First-principles data

Calculations on the reaction SiH3(NSi2H6) → SiH2(NSi2H6)* + H* at a full inhibitor layer of aniline (bound by aniline → C6H6N* + ½ H2; 2.7 per nm²) on bare W(110) (1.48 nm² cell) with r2SCAN+rVV10 (remark: the inhibitors move aside, over an unknown barrier) yield a Bader charge on the reacting W atom in the transition state of 0.20 e, a Bader charge on the reacting Si atom in the transition state of 1.52 e and a Bader charge on the reacting H atom in the transition state of -0.36 e.